Calculated properties

| Crystal | Symmetry | System | Theory | Result |
|---|---|---|---|---|
| MgB₂C₂ | Pnnm | +5.4% shear, axes [010] and [001] | DFT (PBEsol) | energy relative to the unstrained cell 5.296 meV/atom; shear stress 3.421 GPa |
| GeSi₅ | I4̄m2 | uniaxially strained by -2.4% along [001] | r2SCAN meta-GGA | energy relative to the unstrained cell 4.809 meV/atom; uniaxial stress, positive in tension -3.038 GPa |